Simulation summary

BEEF-vdW + harmonic transition-state theory on rescaled rev-vdW-DF2 geometries and vibrations gives penetration of atomic hydrogen into the silicon-terminated (111) surface of C54-phase TiSi2 (axes a < b < c, 1.5 H atoms/nm², from its most stable site up to 2.15 Å deep to that 2.15 to 4.3 Å deep, no tunneling) (remark: not checked against measurements; the clean surface is partly reconstructed) a log10 k (k in s⁻¹) at 200 °C of 8.3, a log10 k (k in s⁻¹) at 300 °C of 9.2 and a log10 k (k in s⁻¹) at 400 °C of 9.8. r²SCAN-D4/SMD//B3LYP-D4 with no outer waters gives the aqueous conversion of [La(OH)4(H2O)]⁻ (distorted trigonal bipyramidal, singlet) to [La(OH)4]⁻ (tetrahedral, singlet) (H₂O(l) used to balance the equation) (remark: not checked against measurements) a standard Gibbs energy change at 25 °C of 1.3 kJ/mol.